DFT results

We ran DFT (PBEsol) on Cu₅Pd₃Sn₃ (Cm) and found that its density of states within about 0.4 eV of the Fermi level is 0.307 states/eV per atom.

We ran optB88-vdW on a phosphorus-for-oxygen substitution in rutile tin(IV) oxide (P4₂/mnm) (with 6.25% phosphorus) and found that its net spin moment of the cell is 0.996 μB and its largest spin moment on one atom is 0.377 μB.

We ran HSE06+D3(BJ) on Ga7AlSe8 (P3m1) and found that its theoretical widest gap near the Fermi level is 1.831 eV and its theoretical gap between filled and empty levels is 1.831 eV.

We ran DFT (PBEsol) on the (11-20) face of LaPtSbO₆ (P312) (film thickness 10.5 Å) and found that its theoretical band gap is 0.69 eV.

We ran DFT (PBEsol) on the (010) surface of Sc3CoCu2 (Cmmm) (6.7 Å film) and found that its mean distance to the nearest neighbour is 2.619 Å, its distance between the film's outermost nuclei is 4.244 Å and its shortest distance between two atoms is 2.601 Å.

We ran HSE06 hybrid DFT on Pb₄SnSe₂Te₃ (Imm2) and found that its theoretical smallest direct gap is 0.707 eV.

When Co₂PdAl₃ (P4/mmm) is calculated with GAM (remark: doubtful: it includes the strain energy of another functional's geometry), the formation energy is -0.57 eV/atom.

We ran r2SCAN meta-GGA on La₄AsTe₃ (I4/mmm) and found that its lattice constant a is 6.425 Å and its lattice constant c is 12.85 Å.

We ran DFT (PBEsol) on IrCo2Cu2Al5 (C2/m) and found that its density of states within about 0.4 eV of the Fermi level is 0.475 states/eV per atom.

When PdCrO₄ (I4₁md) is calculated with DFT (PBEsol) (remark: without LO-TO splitting), the highest zone-center phonon frequency is 700 cm-1.

We ran DFT (PBEsol) on the (110) face of Fe₅Pt₄Pd (P4/mmm) (film thickness 3.8 Å) and found that its density of states within about 0.2 eV of the Fermi level is 0.968 states/eV per atom and its largest spin moment on one atom is 3.127 μB.

We ran r2SCAN meta-GGA on Sc₃Au₂Al₃Zn (Cm) (remark: doubtful: the cell and its end members may not have kept one structure) and found that its energy of mixing from Sc3Au2Zn4 and Sc3Au2Al4 in the C2/m structure is -11.40 meV/atom.

We ran PBEsol+SOC on a neutral aluminum vacancy defect in Zr₂V₃Al (R-3m) (24-atom cell, μ_i = μ_i(pure element)) and found that its formation energy is 3.73 eV.

When TaPbSeS (C2/m) is calculated with rev-vdW-DF2, the density of states within about 0.4 eV of the Fermi level is 0.369 states/eV per atom.

We ran PET-OMat-S (machine-learned potential) on Ca5Zn4Ga (P4/mmm) and found that its elastic constant C44 is 28.47 GPa, its Poisson's ratio (Hill average) is 0.215, its longitudinal speed of sound in a polycrystal is 4.196 km/s, its transverse speed of sound in a polycrystal is 2.527 km/s and its elastic Debye temperature is 284.5 K.

We ran HSE06 hybrid DFT on the (100) face of Na₄LiI₅ (Immm) (film thickness 4.4 Å) and found that its surface energy is 0.15 J/m2.